Computed values

LaOs2Zn2C (P4/mmm) by HSE06 -> calculated band gap 0.00 eV